Computed values

| compound | space group | system | functional | remark | result |
|---|---|---|---|---|---|
| Re-Al compound Re$_{2}$Al | No. 139 | stoichiometric crystal | PBEsol + transition-state theory with an assumed prefactor | the same calculation in r2SCAN missed its lab check on diffusion in compounds; the path's top is no true saddle, so the barrier is a little low; a lower path may exist | Arrhenius activation energy at 300 °C of the net-transport (not tracer) diffusivity of Re (in the basal plane) 4.78 eV; log10 of the net-transport (not tracer) diffusivity of Re in cm²/s at 100 °C (in the basal plane) -65.2; log10 of the net-transport (not tracer) diffusivity of Re in cm²/s at 300 °C (in the basal plane) -42.6; log10 of the net-transport (not tracer) diffusivity of Re in cm²/s at 400 °C (in the basal plane) -36.4 |
| isolated slab with 6 metal-atom layers built from bulk ferroelectric Pca21 ZrO$_{2}$ in the (001) orientation | - | polar axis c, with 1 × (O replaced by N on the positive face and O replaced by F on the negative face) per 27 Å² cell | r2SCAN+rVV10 | not checked against measurements | effective coordination number in cation layer 1 (counted from the polarization's positive face) 5.1; effective coordination number in cation layer 2 (counted from the polarization's positive face) 6.7; effective coordination number in cation layer 3 (counted from the polarization's positive face) 6.7; effective coordination number in cation layer 4 (counted from the polarization's positive face) 6.8; effective coordination number in cation layer 5 (counted from the polarization's positive face) 6.6; effective coordination number in cation layer 6 (counted from the polarization's positive face) 5.7 |
| alpha-quartz silicon(IV) oxide | No. 154 | interstitial Pt atom (Pt$_{\mathrm{i}}$), in its lowest form at each charge | r²SCAN | not checked against measurements | relaxation volume (charge 0) 22.7 Å³; slope of the formation energy with tensile biaxial strain in the (001) plane (charge 0) -92 meV/%; slope of the formation energy with tensile strain under uniaxial stress along [100] (charge 0, minimum over orientations) -70 meV/%; slope of the formation energy with tensile strain under uniaxial stress along [100] (charge 0, maximum over orientations) -18 meV/% |
| Hf in place of one Ir atom in the top plane of the stepped Ir(211) surface | - | - | r2SCAN+rVV10 on rescaled rev-vdW-DF2 geometries | the same calculation in rev-vdW-DF2 missed its lab check on pure metals | substitution energy (Hf taken from solid Hf, Ir returned to solid Ir) -3.09 eV; segregation energy (from the like site 4.6 Å deep, negative if this site is favored) -0.63 eV |
| a shorted capacitor of tetragonal (P42/nmc) ZrO2 (100) between W(110) electrodes | - | 8 cation planes thick, clamped to the polar phase's lattice, pseudocubic indices, fourfold axis in the plane along the polar phase's long axis, bcc W strained to fit the film, abrupt single-domain model, at the narrower of its two interfaces | r2SCAN+rVV10 | not checked against measurements | areal density of contacts from the film's O to the electrode's W 17.5 per nm²; shortest length of contacts from the film's O to the electrode's W 2.07 Å; mean length of contacts from the film's O to the electrode's W 2.18 Å; areal density of contacts from the film's Zr to the electrode's W 30.0 per nm²; shortest length of contacts from the film's Zr to the electrode's W 2.89 Å; mean length of contacts from the film's Zr to the electrode's W 3.37 Å |
| Ge–Mo pair (neutral atoms, isolated) | - | lowest electronic state found, relative to the separate atoms | scalar-relativistic r2SCAN | not checked against measurements | interaction energy (1.3 Å apart) 40.80 eV; interaction energy (1.4 Å apart) 25.42 eV; interaction energy (1.5 Å apart) 15.43 eV; interaction energy (1.6 Å apart) 8.900 eV; interaction energy (1.8 Å apart) 1.894 eV; interaction energy (2 Å apart) -0.856 eV |
| amorphous In$_{2}$O$_{3}$ | - | O atom (bonded to 4 In; 2.66 Å from the defect) at an O vacancy (charge +2; the missing O was bonded to 4 In; nearest metals In at 2.5 Å, In at 2.6 Å, In at 2.6 Å, In at 2.8 Å and In at 3.3 Å) | HSE06 on r2SCAN geometries | such values missed their lab check; a learned potential made the glass | quadrupole coupling C_Q of ¹⁷O 3.73 MHz |
| Hf-Al compound HfAl | No. 63 | antisite Al on the Hf sublattice (Al$_{\mathrm{Hf}}$) | RPBE + dilute-defect thermodynamics | not checked against measurements | effective (Arrhenius) formation energy at 300 °C (stoichiometric crystal) 1.19 eV; effective (Arrhenius) formation energy at 300 °C (0.2 at.% excess Al) 0.00 eV; effective (Arrhenius) formation energy at 300 °C (0.2 at.% excess Hf) 2.38 eV |
| amorphous In-Ga-Zn oxide (In:Ga:Zn = 2:3:1) | - | O atom (bonded to 1 In, 1 Ga and 1 Zn; 2.74 Å from the defect) at an O vacancy (charge +2; the missing O was bonded to 1 In, 2 Ga and 1 Zn; nearest metals Ga at 1.9 Å, Ga at 2.2 Å, Zn at 2.3 Å, In at 2.7 Å and Ga at 3.0 Å) | r²SCAN | such values missed their lab check; a learned potential made the glass | quadrupole coupling C_Q of ¹⁷O 5.95 MHz; field-gradient asymmetry η 0.42 |
| formation of cyclo[CH(Si)CHCHCHCH]* and H* from cyclo[CH(SiH)CHCHCHCH]* on the CoSi$_{2}$(110) facet with Co/Si termination | - | - | harmonic transition-state theory on rev-vdW-DF2 | this method missed its lab check on barriers; the saddle has no imaginary mode on a rigid slab | log10 of the forward rate constant in s⁻¹ (200 °C) 9.6; log10 of the forward rate constant in s⁻¹ (300 °C) 10.4; log10 of the forward rate constant in s⁻¹ (400 °C) 11.0; log10 of the backward rate constant in s⁻¹ (300 °C, per site at unit coverages) 8.2 |
| the gas-phase reaction Ti(OMe)3(OiPr) → TiH(OMe)3 + Me2CO | - | - | CCSD(T)//PBE0-D3(BJ) | not checked against measurements | reaction enthalpy at 298 K 203.1 kJ/mol |
| interstitial H in a-InGaZnO$_{4}$ at a reduced density of 4.75 g/cm³ | - | 168-atom sample no. 5 | HSE06 (relaxed in HSE06) + transition-state theory with r2SCAN prefactors | a learned potential made the glass; the activation energy is too high, to judge by measurements | log10 of the defect's diffusivity in cm²/s (at 100 °C, Fermi level at the conduction band minimum, with trapping at charge -1) -21.8; log10 of the defect's diffusivity in cm²/s (at 200 °C, Fermi level at the conduction band minimum, with trapping at charge -1) -17.4; log10 of the defect's diffusivity in cm²/s (at 300 °C, Fermi level at the conduction band minimum, with trapping at charge -1) -14.6; log10 of the defect's diffusivity in cm²/s (at 400 °C, Fermi level at the conduction band minimum, with trapping at charge -1) -12.6 |
| (CH$_{3}$)$_{3}$CNH$_{2}$ on Al-terminated Al$_{3}$Ta(110) | - | - | RPBE//rev-vdW-DF2 | the same calculation in rev-vdW-DF2 missed its lab check | adsorption energy (negative if bound) -0.44 eV; formation energy (against CH4(g), NH3(g) and H2(g)) 2.89 eV |
| In2O3 (Ia-3) with F on 2.08% of the O sites (9.5×10²⁰ cm⁻³) | - | periodic array of neutral dopants, at the undoped r2SCAN lattice, no spin-orbit coupling | r²SCAN | not checked against measurements | band velocity relative to the undoped band's (corrected for the array's band folding, at the Fermi surface) 0.99; spectral weight kept by the unfolded band (at the Fermi surface) 99 %; share of the band on F (at the Fermi surface) 0.5 %; share of the band on the replaced atom before doping (at the Fermi surface) 0.9 % |
| single Sb atom on free-standing monolayer 1H-WSe$_{2}$ with a single W vacancy | - | - | r2SCAN+rVV10 | this method missed its lab check | binding energy (at its deepest site, against the free atom, positive if bound) 3.65 eV; energy relative to the free atom (at the transition state for passing through) -1.13 eV; energy relative to bulk Sb (at its deepest site) -0.86 eV; energy relative to bulk Sb (at the transition state for passing through) 1.66 eV; energy relative to an adatom on the pristine sheet (at its deepest site) -3.40 eV; energy relative to an adatom on the pristine sheet (at the transition state for passing through) -0.88 eV |
| pristine ruthenium (0001) substrate | - | O atom (in CO; bonded to C) of reacted tricarbonyl(1,3-cyclohexadiene)ruthenium (split into C8H8O2Ru (on Ru) and CO (on Ru)), coverage 0.99 per nm² | PBEsol ΔSCF on r2SCAN+rVV10 geometries | not checked against measurements; other products may be lower | core-level O 1s binding-energy shift (relative to O bonded to C in gaseous Ru(chd)(CO)3, after adding the adsorbate-free surface's work function) -3.59 eV |